orthorhombic PdF4(010) grown on wolframite InNbO4(010) by r2SCAN+rVV10 with HSE06 band edges -> valence offset (film less substrate) -1.14 eV, conduction offset (film less substrate) -3.05 eV
CaZrSb [P4/nmm] by r2SCAN+rVV10 -> work of adhesion to MgO(001) by r2SCAN+rVV10 0.59 J/m²
fcc Pt(111) on a trigonal GeO2(10-11) substrate by r2SCAN+rVV10 with HSE06 band edges (remark: this method failed a lab check: a barrier's change between two metals on one substrate) -> electron barrier 2.01 eV, hole barrier 3.42 eV
tetragonal TiAl3(101)/orthorhombic BaSi2O5(100) interface by r2SCAN+rVV10 -> shortest distance across 1.94 Å, interface dipole 3.72 eV
chalcopyrite-type CuPN2(100) grown on rhombohedral KNdTe2(0001) by r2SCAN+rVV10 with HSE06 band edges (remark: 4f levels left out) -> valence offset (film less substrate) -1.21 eV, conduction offset (film less substrate) 0.491 eV
bcc Ta(110) on a cubic AlAs(110) substrate by r2SCAN+rVV10 with HSE06 band edges (remark: this method failed a lab check: a barrier's change between two metals on one substrate) -> electron barrier 0.726 eV, hole barrier 1.25 eV
cubic Xe(111)/rhombohedral Al4C3(0001) interface by r2SCAN+rVV10 -> work of separation 0.186 J/m², shortest distance across 3.73 Å, interface dipole -0.220 eV
rhombohedral InSe(0001) grown on orthorhombic BaCO3(100) by r2SCAN+rVV10 with HSE06 band edges -> valence offset (film less substrate) 1.10 eV, conduction offset (film less substrate) -4.05 eV
Zn0.875Cd0.125O/ZnO heterojunction, strained to Cd0.1875Zn0.8125O (0001) by HSE06 + SOC -> electron barrier from the first layer into the second 0.254 eV, computed first layer's gap 2.15 eV, computed second layer's gap 2.47 eV
trigonal Ta2C(0001)/tetragonal Zr2Si(101) interface by r2SCAN+rVV10 -> work of separation 4.04 J/m², shortest distance across 2.63 Å, contact potential 1.73 eV
NiAs-type RhTe(10-10)/fcc Au(110) interface by r2SCAN+rVV10 -> work of separation 1.51 J/m², shortest distance across 2.81 Å, contact potential -0.241 eV
GaAs/GaAs0.1875P0.8125 on GaAs(001) by HSE06 + SOC -> electron barrier from the first layer into the second 0.115 eV, hole barrier from the first layer into the second 0.214 eV, computed first layer's gap 1.30 eV, computed second layer's gap 1.63 eV
P4/nmm BaHCl(001) on I-4 Cu2ZnGeTe4(001) by r2SCAN+rVV10 -> work of separation 0.372 J/m², shortest distance across 2.53 Å, interface dipole -0.411 eV
P6222 TaGe2(0001) on Pmmn Cu3Al(001) by r2SCAN+rVV10 -> work of separation 3.24 J/m², shortest distance across 2.39 Å, contact potential -0.306 eV
C2/m MgV2O6(001) on P-3m1 La2O3(0001) by r2SCAN+rVV10 -> work of separation 1.32 J/m², shortest distance across 1.77 Å, interface dipole 2.70 eV
Im-3m K(110) on Fd-3m MgSc2S4(110) by r2SCAN+rVV10 with HSE06 band edges (remark: this method failed a lab check: a barrier's change between two metals on one substrate) -> electron barrier 0.0226 eV, hole barrier 2.59 eV